DFT results

Calculations on CrIBr₂ (C2, #5) (in the ferromagnetic phase) with rVV10 yield a magnetization M of 0.75 μB/atom. With MACE-MPA-0 (machine-learned potential), we obtain for SnB₂TiO₆ (R-3, #148) (remark: without LO-TO splitting) an ω_max(Γ) of 1156 cm-1. With DFT-r2SCAN, we obtain for P₂O₂Te (I4/mmm, #139) a ΔE_f of -0.04 eV atom⁻¹. Calculations on Ge₃Si₂C (Cm, #8) with DFT-HSE06 yield a DOS within ~0.2 eV of E_F of 0.026 states/eV per atom. With PET-OMat-S (machine-learned potential), we obtain for NaBSe₂ (I-42d, #122) a lowest zone-centre optic mode frequency (negative when imaginary) of 72.54 cm-1. Calculations on NbW₂Ge₂Si₄ (Fmm2, #42) (uniaxial strain ε = -1.5% along [010]) with DFT-r2SCAN yield a cell volume per atom of 14.2 Å³/atom. Calculations on Ga₃As₂Se (P-3m1, #164) with MS-B86bl yield a ΔE_f of -0.13 eV atom⁻¹. Calculations on Zr₂Ti₂Fe₂As₃ (Amm2, #38) with DFT-HSE06 yield a DOS within ~0.4 eV of E_F of 0.602 states/eV per atom. Calculations on Al₃BNAs₃ (Cm, #8) (in the Ga₃BNAs₃ lattice) with optB88-vdW yield a theoretical band gap E_g of 0.00 eV. With DFT-r2SCAN, we obtain for Ba3Zr2O7 (I4/mmm) a ΔE_f of -3.53 eV atom⁻¹. Calculations on RbLiRhF₆ (P312, #149) with DFT-HSE06 yield a magnetization M of 0.11 μB/atom. With SevenNet-l3i5 (machine-learned potential), we obtain for CoTiCl6 (R-3) a bulk modulus B of 18 GPa. Calculations on CrTi₂HfN₄ (Cmmm, #65) with WC yield a DOS within ~0.2 eV of E_F of 0.407 states/eV per atom, a spin polarization P close to the Fermi level of -15.20 % and a largest single-site spin moment (m_max) of 1.436 Bohr magnetons. Calculations on BP (P6₃/mmc, #194) (-1.5% (0001) biaxial strain) with GFN1-xTB (tight binding) yield a m_h* (harmonic average over directions) of 0.481 m0, a ΔE vs. the undeformed cell of 13.42 meV per atom and a ⟨σ_∥⟩ (tension positive) of -8.811 GPa. Calculations on Ta₅Mn₄Ni (P4/mmm, #123) with MACE-MPA-0 (machine-learned potential) yield an elastic constant C44 of 84.93 GPa, a VRH Poisson's ratio of 0.329, a polycrystalline longitudinal sound velocity of 5.053 km/s, an aggregate shear-wave velocity V_S of 2.552 km/s and a θ_D from elastic constants of 350.6 K. Calculations on cubic Nb₃Sn (uniaxial strain ε = +2.4% along [001]) with HISS yield a DOS within ~0.2 eV of E_F of 0.767 states/eV per atom, a ΔE vs. the undeformed cell of -1.299 meV per atom and a uniaxial normal stress (compression negative) of 2.870 GPa.